Within TM, Ag3AsS4 in I-42m (remark: doubtful) is found to have a hole mass (harmonic mean over directions) of 0.301 m_e.
Al2 Cd3 Te6 in R3 was studied in DFT-PBEsol, where its hole mass (harmonic mean over directions) equals 0.384 m_e, its shear modulus (Hill average) equals 13.04 GPa, its Young's modulus (Hill average) equals 33.90 GPa, its elastic constant C11 equals 40.32 GPa and its elastic constant C12 equals 18.43 GPa.
ordered Cd0.8Zn0.2S in I-4m2 was studied in TASK, where its hole mass (harmonic mean over directions) equals 0.473 m_e.
Ca3Zn3Bi2SbH3 in R3 was studied in DFT-PBEsol, where its hole mass (harmonic mean over directions) equals 0.123 m_e, its shear modulus (Hill average) equals 29.19 GPa, its Young's modulus (Hill average) equals 72.71 GPa, its highest zone-centre vibration of the computed cell equals 1348 cm⁻¹, its energy of mixing from CaZnSbH and CaZnBiH in the P3m1 structure equals 0.982 meV/atom and its Poisson's ratio (Hill average) equals 0.245.
Within DFT-r2SCAN, Sc4Ga3N7 in Immm is found to have a hole mass (harmonic mean over directions) of 0.479 m_e.
Within revTPSS, Hf1 O3 Sn1 in R3m is found to have a hole mass (harmonic mean over directions) of 0.927 m_e.
SrAg2Te2 in I4/mmm was studied in DFT-PBEsol, where its hole mass (harmonic mean over directions) equals 0.393 m_e, its shear modulus (Hill average) equals 15.69 GPa, its Young's modulus (Hill average) equals 42.59 GPa, its elastic constant C11 equals 85.35 GPa and its elastic constant C12 equals 24.36 GPa.
Na2TlInCl4 in P2/m was studied in r²SCAN+rVV10 (remark: doubtful), where its hole mass (harmonic mean over directions) equals 1.150 m_e.
Within DFT (LDA), In1 Na1 S2 in C2 is found to have a hole mass (harmonic mean over directions) of 0.593 m_e.
Within DFT-r2SCAN, MgLa2ZrO6 in R-3 is found to have a hole mass (harmonic mean over directions) of 1.158 m_e.
K4Pt2Se3S in C2 was studied in r²SCAN+SOC (remark: doubtful), where its hole mass (harmonic mean over directions) equals 1.718 m_e.
Within LMBJ, Ag1 In1 Mg2 Te4 in I-42m is found to have a hole mass (harmonic mean over directions) of 0.428 m_e.
Bi1 Na3 S4 in I-43m was studied in r²SCAN-L, where its hole mass (harmonic mean over directions) equals 1.046 m_e.
Bi1 S2 Sb1 Te1 in Cm was studied in rVV10, where its hole mass (harmonic mean over directions) equals 0.485 m_e and its highest zone-centre vibration of the computed cell equals 233.2 cm⁻¹.
Within DFT-r2SCAN, MgZn6O7 in R3m is found to have a hole mass (harmonic mean over directions) of 0.714 m_e.
Ca1 O6 P2 Pd1 in R3 was studied in DFT-PBEsol (remark: doubtful), where its hole mass (harmonic mean over directions) equals 2.981 m_e.
Within PBEsol+D3, Ba3 Ge1 S5 in P-43m is found to have a hole mass (harmonic mean over directions) of 0.834 m_e.
Within DFT-PBEsol, CaMg5Se6 in C2/m is found to have a hole mass (harmonic mean over directions) of 0.356 m_e, a shear modulus (Hill average) of 40.46 GPa, a Young's modulus (Hill average) of 99.65 GPa, a Poisson's ratio (Hill average) of 0.232 and a longitudinal speed of sound in a polycrystal of 5.269 km/s.
Within mTASK, Al1 As2 In5 P4 in P3m1 is found to have a hole mass (harmonic mean over directions) of 0.275 m_e.
Within r²SCAN+D3(BJ), Al1 In1 Te3 in C2/m is found to have a hole mass (harmonic mean over directions) of 0.545 m_e.
Hf1 Li1 Pb1 Rh1 in F-43m was studied in rMS-RPBEl, where its hole mass (harmonic mean over directions) equals 0.529 m_e.
Sr2ZnAsSb in P21/m was studied in DFT-r2SCAN, where its hole mass (harmonic mean over directions) equals 0.195 m_e and its highest zone-centre vibration of the computed cell equals 265.1 cm⁻¹.
Within DFT (LDA), ordered BeCd0.5Zn0.5Se2 in R3m is found to have a hole mass (harmonic mean over directions) of 0.405 m_e.
Ir1 P4 Rh3 S4 in R3 was studied in DFT-PBEsol, where its hole mass (harmonic mean over directions) equals 0.454 m_e, its shear modulus (Hill average) equals 119.2 GPa, its Young's modulus (Hill average) equals 296.3 GPa, its highest zone-centre vibration of the computed cell equals 461.5 cm⁻¹, its energy of mixing from IrPS and RhPS in the P213 structure equals -0.338 meV/atom and its Poisson's ratio (Hill average) equals 0.243.
Within DFT-PBEsol, Cd4 Te7 Zn3 in R3m is found to have a hole mass (harmonic mean over directions) of 0.183 m_e, a shear modulus (Hill average) of 17.09 GPa, a Young's modulus (Hill average) of 45.41 GPa, an elastic constant C11 of 69.34 GPa and an elastic constant C12 of 31.42 GPa.
vacancy-ordered double perovskite Cs2ZrBr6 was studied in DFT (LDA) (remark: doubtful), where its hole mass (harmonic mean over directions) equals 1.324 m_e.
Ag2 Ca1 Se2 in P-3m1 was studied in vdW-DF2, where its hole mass (harmonic mean over directions) equals 0.205 m_e, its shear modulus (Hill average) equals 17.78 GPa, its Young's modulus (Hill average) equals 47.02 GPa, its elastic constant C11 equals 67.78 GPa and its elastic constant C12 equals 33.20 GPa.
Within DFT-r2SCAN, ordered AlP0.25As0.75 in Pmm2 (remark: doubtful) is found to have a hole mass (harmonic mean over directions) of 0.325 m_e.
Within TASK, ordered Sn0.2Si0.4Ge0.4 in Cm is found to have a hole mass (harmonic mean over directions) of 0.135 m_e.
Within DFT-PBEsol, TlGeSbI6 in P312 is found to have a hole mass (harmonic mean over directions) of 0.363 m_e, a shear modulus (Hill average) of 5.15 GPa, a Young's modulus (Hill average) of 13.86 GPa, an elastic constant C11 of 26.42 GPa and an elastic constant C12 of 15.10 GPa.
ordered In0.2Al0.8P0.8Sb0.2 in R3m was studied in DFT (LDA) (remark: doubtful: the gap is so narrow that the bands may be inverted), where its hole mass (harmonic mean over directions) equals 0.276 m_e.
Be1 Cd2 Se4 Zn1 in P-42m was studied in DFT-PBEsol, where its hole mass (harmonic mean over directions) equals 0.262 m_e, its shear modulus (Hill average) equals 23.76 GPa, its Young's modulus (Hill average) equals 63.05 GPa, its highest zone-centre vibration of the computed cell equals 437.6 cm⁻¹, its Poisson's ratio (Hill average) equals 0.327 and its longitudinal speed of sound in a polycrystal equals 4.121 km/s.